Calculated properties

Within DFT (r2SCAN), HfSb in P213 is found to have a phonon energy at which the cumulative resistivity at 77 K reaches 50% of its total of 12 meV.
Within DFT (PBEsol), Ti5Ge4 in Pnma is found to have a phonon energy at which the cumulative resistivity at 77 K reaches 50% of its total of 17 meV.
Within DFT (r2SCAN), MoP2 (molybdenum diphosphide) in Cmc21 is found to have a phonon energy at which the cumulative resistivity at 77 K reaches 50% of its total of 24 meV.
HoTe3 (holmium tritelluride) in Cmcm was studied in DFT (r2SCAN), where its phonon energy at which the cumulative resistivity at 77 K reaches 50% of its total equals 9.5 meV.
BaCu8As4 in I4/m was studied in DFT (PBEsol), where its phonon energy at which the cumulative resistivity at 77 K reaches 50% of its total equals 11 meV.
Mo3B in Cmcm was studied in DFT (r2SCAN), where its phonon energy at which the cumulative resistivity at 77 K reaches 50% of its total equals 17 meV.
Within PBEsol + spin-orbit coupling, Li3Pb in Fm-3m is found to have a phonon energy at which the cumulative resistivity at 77 K reaches 50% of its total of 6.2 meV.
Within PBEsol + spin-orbit coupling, YPdSn in P-62m is found to have a phonon energy at which the cumulative resistivity at 77 K reaches 50% of its total of 11 meV.
Within PBEsol + spin-orbit coupling, Ta2Si in I4/mcm is found to have a phonon energy at which the cumulative resistivity at 77 K reaches 50% of its total of 14 meV.
SrLaAgSi3 in Fmmm was studied in DFT (r2SCAN), where its phonon energy at which the cumulative resistivity at 77 K reaches 50% of its total equals 14 meV.
Within DFT (r2SCAN), hcp Al in P63/mmc is found to have a phonon energy at which the cumulative resistivity at 77 K reaches 50% of its total of 19 meV.
Within DFT (r2SCAN), Y2Mg2Ru in I4/mmm is found to have a phonon energy at which the cumulative resistivity at 77 K reaches 50% of its total of 15 meV.
Within PBEsol + spin-orbit coupling, Sc4RhIr2 in R-3m is found to have a phonon energy at which the cumulative resistivity at 77 K reaches 50% of its total of 13 meV.
WRu3 in P63/mmc was studied in PBEsol + spin-orbit coupling, where its phonon energy at which the cumulative resistivity at 77 K reaches 50% of its total equals 17 meV.
Sc2Ir5P2 in P4/mmm was studied in PBEsol + spin-orbit coupling, where its phonon energy at which the cumulative resistivity at 77 K reaches 50% of its total equals 15 meV.
cubic Laves phase MgCu2 was studied in DFT (r2SCAN), where its phonon energy at which the cumulative resistivity at 77 K reaches 50% of its total equals 14 meV.